With GGA-PBE, we obtain for the (010) surface of Mo2C [Pbcn] (9.0 Å film) a workfunction of 3.78 eV. Measurements on Mo2C (phase not stated) find a work function of 4.74 eV.
Calculations on the (11-20) surface of MoRu [P-6m2] (5.5 Å film) with BLYP yield a workfunction of 3.64 eV.
With r²SCAN, we obtain for the Ta3Ge5Si (001) surface [C2] (13.5 Å film) a workfunction of 4.55 eV.
With GGA-PBEsol, we obtain for the TiPdSi2 (010) surface [Pmc21] (14.3 Å film) a workfunction of 4.72 eV.
With GGA-PBE, we obtain for a (010)-oriented film of ZrSi (about 8 Å thick, with C for the outermost Si) a workfunction of 2.94 eV.
With GGA-PBEsol, we obtain for the Au2In3Sn (11-20) surface [R3m] (7.0 Å film) a workfunction of 4.30 eV.
With GGA-PBEsol, we obtain for the (001) surface of ZrSi2 [Cmcm] (5.5 Å film) a workfunction of 4.31 eV. In experiments on ZrSi2 (Cmcm), the work function is 3.95 eV.
Calculations on a 2D sheet of PdTa2S3Se3 with GGA-PBE (remark: doubtful) yield a workfunction of 5.32 eV.
Calculations on the (110) surface of L10 NiPt [P4/mmm] (11.5 Å film) with GGA-PBE yield a workfunction of 5.28 eV.
Calculations on a (100) film of Ni2GeSi (about 9 Å thick, with Pd for the outermost Ge) with GGA-PBEsol yield a workfunction of 4.94 eV.
Calculations on the trigonal Te (0001) surface (17.9 Å film) with r²SCAN yield a workfunction of 4.82 eV. In experiments on Te (P3121), the work function is 4.8 eV (photoelectric).
Calculations on a 2D sheet of TiSSe [R3m] (5 layers) with DFT-LDA yield a workfunction of 6.06 eV.
Calculations on the (100) surface of Ti8CN3 [Cmmm] (10.4 Å film) with GGA-PBEsol yield a workfunction of 3.51 eV.
With GGA-PBEsol, we obtain for the NiRu (110) surface [P4/mmm] (10.9 Å film) a workfunction of 5.00 eV.
With GGA-PBEsol, we obtain for a (110)-oriented film of RuRhAl2 (about 10 Å thick) a workfunction of 4.82 eV.
Calculations on a 2D sheet of TiS2 [P-3m1] (1 layer) with GGA-PBE (remark: doubtful) yield a workfunction of 5.71 eV.
Calculations on the AuAg (010) surface [Pmmn] (12.1 Å film) with GGA-PBEsol yield a workfunction of 4.71 eV.
Calculations on the (100) surface of W3Mo2Si10 [C2/m] (8.3 Å film) with r²SCAN yield a workfunction of 4.51 eV.
Calculations on the LiYAlSi2 (100) surface [Imm2] (8.1 Å film) with GGA-PBE yield a workfunction of 3.77 eV.
Calculations on a (0001)-oriented film of AuAg3 (about 7 Å thick, with Cu for the outermost Ag) with GGA-PBEsol yield a workfunction of 4.89 eV.
Calculations on the CoNiSi4 (101) surface [P4/mmm] (9.2 Å film) with GGA-PBE yield a workfunction of 4.92 eV.
Calculations on a (010)-oriented film of WZrSi2 (about 10 Å thick (on the ordered crystal's own axes)) with GGA-PBE yield a workfunction of 3.48 eV.
With GGA-PBEsol, we obtain for the (100) surface of TiFe3Co2 [Cmmm] (8.0 Å film) (remark: doubtful) a workfunction of 4.67 eV.
With r²SCAN, we obtain for the Pb3C2Ge (11-20) surface [P3m1] (3.9 Å film) (remark: doubtful) a workfunction of 4.31 eV.
With GGA-PBEsol, we obtain for the MoPb2 (0001) surface [P6222] (7.6 Å film) a workfunction of 4.21 eV.
Calculations on substitutional aluminum on the silicon site (Al_Si) in a sheet of Si2CO2 (1 in 8) with GGA-PBEsol (remark: doubtful) yield a workfunction of 7.04 eV.
With DFT-LDA, we obtain for the TiCoNi2Si2 (010) surface [Pmc21] (20.5 Å film) a workfunction of 4.31 eV.
With r²SCAN, we obtain for the (11-20) surface of AgCuAl2 [R3m] (5.8 Å film) a workfunction of 4.29 eV.
Calculations on the (001) facet of lautite (CuAsS) (10.7 Å film) with DFT-LDA yield a workfunction of 4.95 eV.
Calculations on the RhCo4 (010) surface [Immm] (3.5 Å film) with GGA-PBEsol yield a workfunction of 4.73 eV.
Calculations on the (100) surface of Ti2SiGe3 [C2] (8.6 Å film) with r²SCAN yield a workfunction of 4.26 eV.
Calculations on a 2D sheet of ZrTiSe4 [P2/m] (2 layers) with DFT-LDA yield a workfunction of 5.63 eV.